Within r²SCAN, O migration by the vacancy mechanism in 3C-SiC (space group F-43m) (path: the lowest for long-range travel, on C's site, paired with a vacancy of C, charge +2) (remark: a rival form or path lies close; not checked against measurements) is found to have an activation energy for migration under hydrostatic strain, volume change -1.5% of 5.037 eV, an activation energy for migration under hydrostatic strain, volume change +1.5% of 4.834 eV, a diffusion barrier with -2% equibiaxial strain applied in the (001) plane (most favourable orientation) of 5.016 eV, a diffusion barrier with +2% equibiaxial strain applied in the (001) plane (most favourable orientation) of 4.554 eV, a migration energy at -1% strain under uniaxial stress along [110], most favorable orientation of 4.936 eV and a migration energy at +1% strain under uniaxial stress along [110], most favorable orientation of 4.920 eV.
Within r²SCAN, Na diffusing interstitially in θ-Al2O3 (path: the lowest for long-range travel along one line, charge +1) (remark: a rival form or path lies close; not checked against measurements) is found to have an activation energy for migration under hydrostatic strain, volume change -1.5% of 0.387 eV, an activation energy for migration under hydrostatic strain, volume change +1.5% of 0.347 eV, an activation energy for migration under -2% biaxial strain in the (001) plane of 0.352 eV, an activation energy for migration under +2% biaxial strain in the (001) plane of 0.363 eV, a hopping barrier at ε = -1% under uniaxial stress σ ∥ [100] of 0.337 eV and a hopping barrier at ε = +1% under uniaxial stress σ ∥ [100] of 0.398 eV.
The Ti–vacancy pair moving on the Ga sublattice in zinc-blende GaP (path: the lowest for long-range travel, charge -2) was studied in r²SCAN (remark: not checked against measurements), where its activation energy for migration under hydrostatic strain, volume change -1.5% equals 1.964 eV, its activation energy for migration under hydrostatic strain, volume change +1.5% equals 1.956 eV, its diffusion barrier with -2% equibiaxial strain applied in the (001) plane (most favourable orientation) equals 1.843 eV, its diffusion barrier with +2% equibiaxial strain applied in the (001) plane (most favourable orientation) equals 1.836 eV, its migration energy at -1% strain under uniaxial stress along [110], most favorable orientation equals 1.930 eV and its migration energy at +1% strain under uniaxial stress along [110], most favorable orientation equals 1.932 eV.
He diffusing interstitially in C (space group Fd-3m) (path: the lowest for long-range travel, charge 0) was studied in r²SCAN (remark: this method missed its lab check), where its activation energy for migration under hydrostatic strain, volume change -1.5% equals 2.309 eV, its activation energy for migration under hydrostatic strain, volume change +1.5% equals 2.219 eV, its diffusion barrier with -2% equibiaxial strain applied in the (001) plane (most favourable orientation) equals 2.364 eV, its diffusion barrier with +2% equibiaxial strain applied in the (001) plane (most favourable orientation) equals 2.150 eV, its migration energy at -1% strain under uniaxial stress along [110], most favorable orientation equals 2.206 eV and its migration energy at +1% strain under uniaxial stress along [110], most favorable orientation equals 2.155 eV.
Within r²SCAN, Mo diffusing interstitially in m-HfO2 (path: the lowest for long-range travel along one line, charge +2) (remark: a rival form or path lies close; the supercell may bias an open shell's anisotropy; not checked against measurements) is found to have an activation energy for migration under hydrostatic strain, volume change -1.5% of 3.087 eV, an activation energy for migration under hydrostatic strain, volume change +1.5% of 2.700 eV, an activation energy for migration under -2% biaxial strain in the (001) plane of 3.166 eV, an activation energy for migration under +2% biaxial strain in the (001) plane of 2.549 eV, a hopping barrier at ε = -1% under uniaxial stress σ ∥ [100] of 3.010 eV and a hopping barrier at ε = +1% under uniaxial stress σ ∥ [100] of 2.765 eV.
Zr migration by the vacancy mechanism in Ag (space group Fm-3m) (path: the lowest for long-range travel, on Ag's site, paired with a vacancy of Ag) was studied in GGA-PBEsol (remark: a rival form or path lies close; this method missed its lab check), where its activation energy for migration under hydrostatic strain, volume change -1.5% equals 0.747 eV, its activation energy for migration under hydrostatic strain, volume change +1.5% equals 0.735 eV, its diffusion barrier with -2% equibiaxial strain applied in the (111) plane (most favourable orientation) equals 0.715 eV, its diffusion barrier with +2% equibiaxial strain applied in the (111) plane (most favourable orientation) equals 0.677 eV, its migration energy at -1% strain under uniaxial stress along [100], most favorable orientation equals 0.713 eV and its migration energy at +1% strain under uniaxial stress along [100], most favorable orientation equals 0.680 eV.
Within r²SCAN, H diffusing interstitially in diamond cubic Si (path: the lowest for long-range travel, charge -1) (remark: this method missed its lab check) is found to have an activation energy for migration under hydrostatic strain, volume change -1.5% of 0.394 eV, an activation energy for migration under hydrostatic strain, volume change +1.5% of 0.413 eV, a diffusion barrier with -2% equibiaxial strain applied in the (001) plane (most favourable orientation) of 0.365 eV, a diffusion barrier with +2% equibiaxial strain applied in the (001) plane (most favourable orientation) of 0.383 eV, a migration energy at -1% strain under uniaxial stress along [110], most favorable orientation of 0.378 eV and a migration energy at +1% strain under uniaxial stress along [110], most favorable orientation of 0.377 eV.
Sn migration by the interstitial mechanism in monoclinic ZrO2 (space group P21/c) (path: the lowest for long-range travel along one line, charge 0) was studied in r²SCAN (remark: a rival form or path lies close; not checked against measurements), where its activation energy for migration under hydrostatic strain, volume change -1.5% equals 2.304 eV, its activation energy for migration under hydrostatic strain, volume change +1.5% equals 1.987 eV, its activation energy for migration under -2% biaxial strain in the (001) plane equals 2.190 eV, its activation energy for migration under +2% biaxial strain in the (001) plane equals 1.860 eV, its hopping barrier at ε = -1% under uniaxial stress σ ∥ [100] equals 2.225 eV and its hopping barrier at ε = +1% under uniaxial stress σ ∥ [100] equals 2.092 eV.